When RaInSb (Pnma) is calculated with r2SCAN+rVV10, the imaginary part of the dielectric constant due to interband transitions at 0.5 eV is 17, the imaginary part of the dielectric constant due to interband transitions at 0.75 eV is 10, the imaginary part of the dielectric constant due to interband transitions at 1 eV is 5.6, the imaginary part of the dielectric constant due to interband transitions at 1.25 eV is 7.4, the imaginary part of the dielectric constant due to interband transitions at 1.5 eV is 9.7 and the imaginary part of the dielectric constant due to interband transitions at 2 eV is 16.